Computed values

1. I-4 Ni3P(110) on Pm-3m NiAl(110): r2SCAN+rVV10 work of separation 2.87 J m⁻², shortest nearest-neighbor distance across the interface 2.31 Å, interfacial contact potential -0.0145 eV